DFT results

## YVGe (P4/nmm, #129), Zr-on-Y substitution (Zr_Y), 1 of 8 replaced
PBEsol results
density of electronic states g(E) within roughly 0.4 eV on either side of the Fermi level: 0.816 states/eV per atom
spin polarization near the Fermi level: -3.11 %
total magnetic moment per cell: 3.83 Bohr magnetons
largest local magnetic moment (spin contribution): 0.212 Bohr magnetons

## IrCo2Al (P4/mmm, #123), (110) slab, 5.5 Å thick layer
r2SCAN results
remark: doubtful
density of electronic states g(E) within roughly 0.2 eV on either side of the Fermi level: 0.573 states/eV per atom
spin polarization near the Fermi level: -23.84 %